Sr2SmCu2GaO7 (Ima2)
functional: r²SCAN
Néel temperature excluding 4f moments: 208 K
T_MF (4f moments excluded): 366 K
Curie–Weiss temperature excluding 4f moments: -321 K
spin-wave bandwidth: 424 meV
maximum magnon velocity: 130 km/s